First-principles data

Task: estimate the r2SCAN result for a neutral O vacancy (V_O) in tetragonal Y2MoO6 in I41/acd, No. 142 (Wyckoff site 32g, x = 0.17, y = 0.07, z = 0.84, oxygen-rich environment).
Answer: unrelaxed formation energy 5.39 eV and change of net moment 0.0 μB

Task: estimate the r2SCAN with HSE06 band edges result for a substitutional F impurity at the S site (F_S) in laurite (RuS2).
Answer: emission width at 300 K (hole capture at charge 0) 0.24 eV

Task: estimate the r2SCAN result for the (102) orthorhombic Ta2NbMoB4 surface in Amm2, No. 38 (terminated by Ta over 2 B and Nb).
Answer: work function 4.48 eV

Q: What does HSE06 give for a substitutional N impurity at the O site (N_O) in hexagonal Sr3Ta6Si4O26 in P-62m, No. 189 (at (x, y, z) = (0.71, 0, 0.5), Wyckoff 3g) (remark: further charges may be stable)?
A: The transition level above valence band (+3/+2) is 1.54 eV, the transition level below conduction band (+3/+2) is 3.17 eV, the transition level above valence band (+2/+1) is 1.90 eV, the transition level below conduction band (+2/+1) is 2.80 eV, the transition level above valence band (+1/-1) is 2.06 eV and the transition level below conduction band (+1/-1) is 2.65 eV.

Q: What does HSE06 give for a complex of a substitutional C impurity at the O site and an O vacancy (C_O–V_O) in α-quartz SiO2 (remark: C_O–v_O(+1) has rearranged away from the named sites; C_O–v_O(0) has rearranged away from the named sites)?
A: The transition level above valence band (+1/0) is 3.73 eV and the transition level below conduction band (+1/0) is 4.06 eV.

Q: What does r2SCAN+rVV10 give for monoclinic LiBiBr4 in C2/m, No. 12?
A: The layer ionisation energy is 7.27 eV, the layer electron affinity is 4.38 eV, the layer thickness between outermost nuclei is 3.37 Å, the layer spacing in the crystal is 6.33 Å and the shortest contact between layers is 3.77 Å.

Q: What does r2SCAN give for Ag on Zn's site next to Al on Zn's site in wurtzite ZnO in P63mc?
A: The lowest energy found relative to the nearest pair (charge 0, 4.56 Å apart) is 0.23 eV.

Task: estimate the r2SCAN result for a dilute substitutional B impurity at the Si site (B_Si) in orthorhombic Ir2Si in Pnma, No. 62 (remark: with a chemical potential of -1.7 eV for the replaced atom).
Answer: heat of solution from its element 0.27 eV

Q: What does r2SCAN give for the (100) surface of Sr2CoOsO6 in I4/m (ending in half a plane of O over half a plane of O and Sr2CoOsO2)?
A: The moment within spheres of topmost atoms (Os) is 0.66 μB and the moment within spheres of topmost atoms (Co) is 2.43 μB.

Task: estimate the r2SCAN+rVV10 result for the (011) orthorhombic AgAlTeSe surface in I212121, No. 24 (terminated by Ag over Te and, on the other side, terminated by Se over Al).
Answer: mean surface energy 0.43 J/m² and mean tensile surface stress averaged over directions 0.2 N/m

Task: estimate the r2SCAN+rVV10 result for monoclinic SrSI in C2/m, No. 12.
Answer: energy above hull 34 meV/atom, cohesive energy 3.93 eV/atom, density 3.84 g/cm³ and formation energy with spin-orbit coupling -1.759 eV/atom

Q: What does r2SCAN give for the (100) tetragonal Nb21S8 surface in I4/m, No. 87 (terminated by Nb over S)?
A: The outer atoms move out from slab middle (Nb) is -0.21 Å.

Task: estimate the r2SCAN with HSE06 band edges result for As on P's site in Zn2Si2As3P in C2 (in the growth that favours it most).
Answer: formation energy with Fermi level at valence band top (charge 0) -0.01 eV

Q: What does r2SCAN give for the (001) tetragonal SrPdGe2Si surface in I4mm, No. 107 (terminated by half a layer of Sr over Si)?
A: The work function is 2.80 eV.

Task: estimate the HSE06 result for the (101) anti-K2NiF4-type Ca4As2O surface (terminated by CaO over Ca, from the bulk band edges).
Answer: electron affinity 0.78 eV

Q: What does r2SCAN with HSE06 band edges give for interstitial W in Si2(CN2)N2 in Aea2 (remark: further charges may be stable)?
A: The emission width at 300 K (electron capture at charge +1) is 0.74 eV.